Calculated properties

* substrate-free Hf<sub>0.5</sub>Zr<sub>0.5</sub>O<sub>2</sub> film with a thickness of 8 cation layers, cut parallel to the (110) plane of the polar Pca21 crystal, polar axis c, Hf and Zr in alternate planes, in-plane lattice relaxed, with areas as cut, bare: HSE06 on r2SCAN+rVV10 geometries (remark: not checked against measurements; the k-mesh can miss a band edge) electron affinity (from the bulk band edge, mean of both faces) 1.19 eV